Computed values

monoclinic HfO<sub>2</sub> [P2<sub>1</sub>/c, no. 14], Lu replacing Hf adjacent to interstitial Li (Lu<sub>Hf</sub>–Li<sub>i</sub>), charge +1, spin 1/2, about C1 symmetry, nucleus: O with 3 Hf at 2.05 to 2.15 Å, 2.7 Å from the atom with the most spin by HSE06 => l = 1 component of the spin population in the atom's PAW sphere 0.041 electrons